Simulation summary

1. TiWN₂ (R3̄m, #166), under 1.5 GPa pressure: DFT (PBE) volumetric change -0.460 %
2. Pb₄SnTe₅ (I4/mmm, #139): DFT (PBE) elastic-constant Debye temperature T_D 185.4 K
3. TiTaCN (Cm, #8): PET-MAD-S 1.6 (machine-learned potential) formation energy -1.27 eV atom⁻¹
4. Hg₃S₂Se (C2, #5): MACE-MPA-0+D3(BJ) (machine-learned potential) mean atomic volume 24.8 Å3/atom
5. NbCo₆Ge₄Si₂ (P6̄m2, #187): TPSS near-Fermi-level density of states (DOS, window half-width ≈ 0.4 eV) 0.667 states/eV per atom
6. Hf4TiCN4 (R3m): SevenNet-0 (machine-learned potential) (remark: without LO-TO splitting) ω_max(Γ) 564 cm^-1
7. NiAl₂ (I4/mmm, #139): DFT (PBEsol) mean atomic volume 13.2 Å3/atom
8. YF₃ (Immm, #71): PBE+D3(BJ) ρ 4.078 g cm⁻³, nearest-neighbor distance averaged over all atoms 2.247 angstrom, lattice constant a 3.915 angstrom, b-axis lattice constant 5.462 angstrom, c lattice constant 11.11 angstrom, average distance from the F site to its 2 nearest neighbors 2.275 angstrom; vs experiment: YF3 (orthorhombic YF3 type, Pnma): density 5.069 g/cm³ (X-ray density, X-ray diffraction)
9. Mg₂Mn₃AlSe₈ (R3̄m, #166): DFT (PBEsol) lattice constant a 7.562 angstrom, c lattice constant 18.56 angstrom, ρ 4.727 g cm⁻³, nearest-neighbor distance averaged over all atoms 2.543 angstrom
10. Ni₄TiSnO₈ (F4̄3m, #216): DFT (r2SCAN) (remark: not the ground state) largest local magnetic moment (spin contribution) 1.635 μ_B
11. FeRuCo₃Ni₃ (P4̄m2, #115): DFT (PBE) mean atomic volume 11.4 Å3/atom
12. CsTi₂CP (P4mm, #99): DFT (PBEsol) calculated E_g 0.00 eV